{"compound": "In-Ga-Zn oxide (amorphous, 2:1:2 metal atomic ratio)", "system": "O atom (neighbours Ga at 1.92 Å (which has 5 O), Ga at 2.05 Å (5 O), In at 2.40 Å (7 O), In at 2.44 Å (6 O)), sample 1, generated by quenching, no defect introduced", "method": "LAK ΔSCF on r²SCAN geometries", "remark": "not checked against measurements; a learned potential made the glass", "ΔBE(O 1s) relative to the O mean in the defect-free film [eV]": -0.44}
{"compound": "amorphous InGaZnO4 (cooled at 270 K/ps)", "system": "O atom (bonded to 1 Ga and 2 Zn; 3.39 Å from the defect) at an O vacancy (charge 0; the missing O was bonded to 1 In and 2 Ga; nearest metals Ga at 1.7 Å, In at 2.0 Å, Ga at 2.1 Å, Ga at 3.0 Å and Zn at 3.3 Å)", "method": "HSE06 on r²SCAN geometries", "remark": "such values missed their lab check; a learned potential made the glass", "¹⁷O quadrupolar coupling constant C_Q [MHz]": 5.04}
{"compound": "CH₃CH₂CH₂CH* dissociation to CH₃CH₂CH₂C* + H* on the NiAl(110) surface exposing both Al and Ni", "method": "rev-vdW-DF2", "remark": "this method missed its lab check", "intrinsic activation energy of the surface step, from the adsorbed reactant [eV]": 0.35}
{"compound": "Al(CH₃)₂I adsorbed on the Mo (321) facet", "method": "rev-vdW-DF2", "remark": "some starts fell apart, so it may be short-lived", "smallest bond length between Al of the adsorbate and Mo of the surface [Å]": 2.68, "smallest bond length between C of the adsorbate and Mo of the surface [Å]": 2.66, "smallest bond length between I of the adsorbate and Mo of the surface [Å]": 2.86, "r_max(Al–C), adsorbate-internal bonds [Å]": 2.03, "aluminum–iodine bond length in the adsorbate [Å]": 3.02}
{"compound": "an extra Ta atom in amorphous TiN", "system": "relaxed from the largest voids, mean over sites", "method": "r²SCAN", "remark": "a learned potential made the glass", "atoms-in-molecules (AIM) charge on Ta at the saddle of the easiest diffusion jump [e]": 1.85, "Bader volume of Ta at the saddle point of the lowest-barrier hop [Å³]": 12.6, "μ(Ta) at the saddle point, lowest-barrier hop [Bohr magnetons]": 0.0, "closest-atom distance from Ta at the transition state of the lowest-barrier diffusion hop [Å]": 2.00}
{"compound": "hydroxylated monoclinic ZrO2(-111), with 4.5 bridging OH per nm²", "system": "N atom (in C4H13N2OZr; bonded to 2 C and Zr, and to Zr of the surface) of the adsorbed product of the step O-Zr(NMe2)3* + H2O → O-Zr(NMe2)2(OH)* + HNMe2 (earlier: Zr(NMe2)4 binds at O-H and loses NMe2 as HNMe2), coverage 0.75 per nm²", "method": "PBEsol ΔSCF on r²SCAN+rVV10 geometries", "remark": "not checked against measurements; the product may have lower forms", "core-level shift (CLS) of N 1s relative to N with 2 C and one Zr as bonded neighbours in the isolated Zr(NMe2)4 molecule [eV]": -0.25}
{"compound": "a-InGaO (In:Ga = 1:2)", "system": "O atom (bonded to 1 In and 2 Ga; 4.00 Å from the defect) at an O vacancy holding one H (charge -1; as H on metal; the missing O was bonded to 4 Ga; nearest metals Ga at 1.7 Å, Ga at 2.0 Å, Ga at 2.2 Å, Ga at 2.2 Å and Ga at 3.3 Å)", "method": "r²SCAN", "remark": "such values missed their lab check; a learned potential made the glass; it may ionize in a larger cell; metals trap two of the electrons, and in HSE06 such forms are almost never as stable as charge +1", "¹⁷O quadrupolar coupling constant C_Q [MHz]": 4.28, "electric field gradient asymmetry parameter": 0.55}
{"compound": "In-Ga-Zn oxide (amorphous, 4:2:3 metal atomic ratio)", "system": "O atom (bonded to 3 In at 2.10 to 2.13 Å), sample 1, generated by quenching, no defect introduced", "method": "HSE06 on r²SCAN geometries", "remark": "such values missed their lab check; a learned potential made the glass", "¹⁷O quadrupolar coupling constant C_Q [MHz]": 4.58}
{"compound": "gas-phase negative ion formation via e⁻ + AsOCl → AsCl + O⁻", "method": "CCSD(T)//ωB97X-D3(BJ)", "remark": "not checked against measurements", "thermochemical threshold E_th(0 K) [eV]": 3.84}
{"compound": "gas-phase dissociative ionization e⁻ + SiHEt2 → SiHEt + C2H5⁺ + 2 e⁻", "method": "B2GP-PLYP-D3(BJ)//ωB97X-D3(BJ)", "remark": "not checked against measurements", "thermochemical threshold E_th(0 K) [eV]": 10.70}
{"compound": "bare silicon (001) wafer surface, 2×1 reconstructed", "system": "reaction SiH3CH3(g) → SiH2CH3* + H* (dissociative adsorption) at neighbouring atoms of two dimers in one row (bare Si and bare Si), surface supercell of 2.36 nm²", "method": "r²SCAN+rVV10", "zero-point energy correction to the activation energy from the adsorbed state [eV]": -0.05, "ΔZPE of the transition state relative to the separated reactants [eV]": -0.03, "ΔE_ZPE of adsorption, prior to reaction [eV]": 0.03}
{"compound": "electron-impact fragmentation of InHCl gas into the cation InH⁺ and the atomic anion Cl⁻", "method": "PBE0-D3(BJ)//ωB97X-D3(BJ)", "remark": "not checked against measurements", "thermochemical threshold E_th(0 K) [eV]": 7.18}